DFT results

## Ag$_{2}$ScY$_{3}$(1 0 1) slab (space group #123), thickness t = 6.8 Å
mBEEF results
calculated VBM–CBM gap: 0.0 eV

## ZrVS4 (space group Pc), (010) surface, 6.0 Å film
HSE06 results
calculated VBM–CBM gap: 1.8 eV

## CaGaBSnO$_{6}$ (space group #146)
PBEsol results
calculated VBM–CBM gap: 2.8 eV

## AlIn$_{4}$As$_{3}$Sb$_{2}$(11-20) slab (space group #160), thickness t = 8.7 Å
HSE06 results
calculated VBM–CBM gap: 1.5 eV